Calculated properties

1. SbTiO3 (R3m): MACE-MPA-0 (machine-learned potential) mean atomic volume 14 Å³ per atom
2. cubic Ti2C: PBEsol unit cell dimension a 8.550 Å, theoretical density 4.580 g/cm3, mean distance to the closest neighbouring atom 2.089 Å; vs experiment: a = 8.6 Å (ordered carbon vacancies, 33 at.% C)
3. HgCdSTe (P3m1): Stillinger-Weber (force field) lowest zone-center optical phonon frequency (negative if imaginary) 55.76 cm⁻¹
4. stannite Cu2CdSnS4: CHGNet 0.3.0+D3(BJ) (machine-learned potential) mean atomic volume 21 Å³ per atom
5. YScN2 (P4/mmm), ε = +2% along [110], all other strain components zero: vdW-DF2 total energy per atom referenced to zero strain 4.927 meV/atom, longitudinal stress in uniaxial tension (+) or compression (−) 5.473 GPa
6. TlGaO2 (P4mm): r2SCAN (remark: doubtful) directional harmonic mean hole mass ⟨1/m_h*⟩⁻¹ 1.190 m_0
7. In3GaS4 (P3m1), constrained to the In3GaSe4 lattice: PBE+D3(BJ) mean distance to the closest neighbouring atom 2.537 Å, ⟨d⟩ from the S site to its 3 NNs 2.537 Å
8. NiMo2 (P-3m1): PBEsol (remark: doubtful: the cell is unstable against strain in DFT) C11 253.3 GPa, C12 377.5 GPa, C13 137.6 GPa, C33 434.0 GPa, C44 -40.13 GPa
9. BiSbTe3 (R3m), ε_[1-100] = +1.5%, uniaxial: PBE (remark: doubtful: it includes the strain energy of another functional's geometry) total energy per atom referenced to zero strain -1.200 meV/atom
10. ScNiO3 (P4mm): LDA calculated band gap E_g 0.0 eV
11. CsCrS2O8 (P321): PBE+U unit cell dimension a 5.170 Å, cell parameter along the c axis 8.748 Å
12. PrBiSe2Cl2 (P4mm): SevenNet-0+D3(BJ) (machine-learned potential) (remark: without LO-TO splitting) highest Γ-point phonon frequency 253 cm⁻¹
13. MnSe (R-3m), -1% (0001) biaxial strain: PBE largest local magnetic moment (spin contribution) 4.042 μ_B, total energy per atom referenced to zero strain 1.735 meV/atom, mean in-plane stress σ_∥ (positive = tensile) -1.159 GPa
14. Ge13Si (R3m), +3% (10-10) biaxial strain: r2SCAN calculated band gap E_g 0.0 eV
15. LiCuClBr (P3m1): PET-MAD-S 1.6 (machine-learned potential) lowest zone-center optical phonon frequency (negative if imaginary) 40.92 cm⁻¹
16. MnVAs2Br2 (Pm): PBEsol distance from arsenic to the closest atom in its first coordination shell 2.372 Å, largest As–ligand distance in the first coordination shell 2.422 Å
17. Ge3SiO8 (C2/m): PBE mean atomic volume 9 Å³ per atom
18. Hg4Sn2S5Te (P3m1), under 2 GPa: LDA DOS within ~0.4 eV of E_F 0.248 states/eV per atom
19. MnGeTe2 (Pmmm): HSE06 largest local magnetic moment (spin contribution) 4.403 μ_B
20. cubic LaCoO3: HSE03 (remark: doubtful) largest local magnetic moment (spin contribution) 0.006 μ_B
21. TiAl3-type TaPd3: PBE theoretical density 13.37 g/cm3, mean distance to the closest neighbouring atom 2.777 Å, unit cell dimension a 3.927 Å, cell parameter along the c axis 8.060 Å, ⟨d⟩ from the Ta site to its 12 NNs 2.801 Å; vs experiment: a = 3.88, c = 7.978 Å (D022)
22. Pt3CoSiGe3 (Pm): PET-OMat-S (machine-learned potential) lowest zone-center optical phonon frequency (negative if imaginary) 52.26 cm⁻¹
23. SrMnO3 (P63/mmc), spins ferromagnetic: PBE mean atomic volume 13 Å³ per atom
24. NbWTi2O8 (Pm), -1% biaxial strain in the (001) plane: r2SCAN mean atomic volume 11 Å³ per atom